Calculated properties

According to DFT-PBEsol, Pb₄SnS₅ (110) (space group No. 12) (7.8 Å thick) has a surface formation energy of 0.44 J/m2.
At the DFT (r2SCAN) level, TiPdCuIn (110) (space group No. 216) (11.1 Å thick) shows a surface formation energy of 1.57 J/m2.
At the DFT (r2SCAN) level, Pb₂CGe (112̄0) (space group No. 160) (6.1 Å thick) shows a surface formation energy of -0.13 J/m2.
At the HSE12s level, the (110) surface of ZrTaIr2 (space group P4/mmm) (10.5 Å film) (remark: doubtful: it includes the strain energy of another functional's geometry) shows a surface formation energy of 2.59 J/m2.
According to PET-OMat-S (machine-learned potential), YNb₂B₆ (101̄0) (space group No. 191) (18.8 Å thick) has a surface formation energy of 3.51 J/m2.
At the hybrid DFT (HSE06) level, ScTiCu₄Al₂ (110) (space group No. 141) (6.4 Å thick) (remark: doubtful: it includes the strain energy of another functional's geometry) shows a surface formation energy of 1.75 J/m2.
At the r2SCAN+SOC level, Sc₂SbBi (010) (space group No. 57) (10.8 Å thick) (remark: doubtful: it includes the strain energy of another functional's geometry) shows a surface formation energy of 0.88 J/m2.
At the BEEF-vdW level, the (101) surface of Cs2Ga3 (space group I4/mmm) (17.3 Å film) (remark: doubtful: it includes the strain energy of another functional's geometry) shows a surface formation energy of 0.04 J/m2.